Simulation summary

tetragonal ordered Sr0.5Ca0.5SnO3 in P4/mmm by DFT (PBEsol) (remark: doubtful) => hole mass (harmonic mean over directions) 1.006 m_e
tetragonal Be3CdO4 in I-42m by r2SCAN+rVV10 => hole mass (harmonic mean over directions) 2.244 m_e
monoclinic ordered CuIn0.5Al0.5O2 in P2/m, -0.8% equibiaxial strain in (001) by DFT (PBE) => hole mass (harmonic mean over directions) 1.178 m_e, energy relative to the unstrained cell 1.329 meV/atom, mean in-plane stress, positive in tension -1.998 GPa
rhombohedral InSb3S6 in R3m, strained +4.5% in shear between [11-20] and [1-100] by vdW-DF-C09 => hole mass (harmonic mean over directions) 0.793 m_e